| Formula | Symmetry | System | Functional | Result |
|---|---|---|---|---|
| SiC | Cm | (010) surface, 7.4 Å film | DFT-r2SCAN | D(E) averaged from about 0.2 eV below to about 0.2 eV above E$_F$ 0.348 states/eV per atom |
| α-NiMoO$_4$ | - | Pt$_\text{Mo}$ (site 1 of 2), 1/4 substitution | LDA+U | net spin magnetization integrated over the cell 8 μ_B; largest atomic spin magnetic moment 1.678 μ_B |
| tetragonal Ga8 Ru1 Zr2 | P4/mmm | - | HSEsol | D(E) averaged from about 0.4 eV below to about 0.4 eV above E$_F$ 0.322 states/eV per atom |
| TaMoS4 | R3m | neutral S vacancy (site 2 of 4), 24-atom cell | rVV10 | D(E) averaged from about 0.4 eV below to about 0.4 eV above E$_F$ 0.239 states/eV per atom |
| hexagonal C2 Ge1 Hf4 P1 | P$\bar{6}$m2 | (11$\bar{2}$0) face, 8.3 Å thick layer | DFT-r2SCAN | avg. NN distance r$_{NN}$ 2.317 Å; film thickness (nucleus to nucleus) 7.387 Å; minimum nearest-neighbour distance 2.158 Å |
| orthorhombic Al2 As1 Ga1 P2 | Imm2 | (010) face, 5.9 Å thick layer | HSE06@PBE | EA 4.81 eV |
| orthorhombic As1 Mg1 Pd2 | Pnma | - | DFT-r2SCAN | D(E) averaged from about 0.4 eV below to about 0.4 eV above E$_F$ 0.313 states/eV per atom |
| triclinic Mg4 S1 Se3 Te1 Zn1 | P1 | - | SevenNet-l3i5 (machine-learned potential) | enthalpy of formation -1.08 eV per atom |